First-principles data

amorphous InGaZnO4 (cooled at 3 K/ps), Zn atom (bonded to 4 O at 1.94 to 2.15 Å), defect-free, quenched sample 8 / r2SCAN (remark: such values missed their lab check; a learned potential made the glass) / C_Q (e²qQ/h) of ⁶⁷Zn: 33.9 MHz / electric field gradient asymmetry parameter: 0.41
a-In–Ga–Zn–O with cation ratio In:Ga:Zn = 1:1:2, Zn atom (bonded to 4 O; 2.59 Å from the defect) at an O vacancy (charge 0; the missing O was bonded to 2 In and 2 Zn; nearest metals Zn at 1.7 Å, In at 1.8 Å, In at 2.5 Å, Zn at 2.6 Å and Zn at 3.5 Å) / r2SCAN (remark: such values missed their lab check; a learned potential made the glass) / C_Q (e²qQ/h) of ⁶⁷Zn: 22.2 MHz / electric field gradient asymmetry parameter: 0.17
gallium zinc oxide (amorphous, 1 Ga per 2 Zn), Zn atom (bonded to 4 O; 2.49 Å from the defect) at interstitial H (charge +1; as a hydroxyl; nearest metals Zn at 2.5 Å, Zn at 2.5 Å, Zn at 2.7 Å, Zn at 2.9 Å and Zn at 3.2 Å) / LAK on r2SCAN geometries (remark: such values missed their lab check; a learned potential made the glass; includes a lasting rearrangement of the glass) / C_Q (e²qQ/h) of ⁶⁷Zn: -30.9 MHz
a-In–Ga–Zn–O with cation ratio In:Ga:Zn = 3:1:2, Zn atom (bonded to 5 O; 3.02 Å from the defect) at interstitial H (charge -1; as H on metal; nearest metals In at 1.8 Å, Zn at 1.8 Å, In at 2.8 Å, Zn at 2.8 Å and Zn at 3.0 Å) / LAK on r2SCAN geometries (remark: such values missed their lab check; a learned potential made the glass; usually not the lowest form at this charge; includes a lasting rearrangement of the glass) / C_Q (e²qQ/h) of ⁶⁷Zn: 28.8 MHz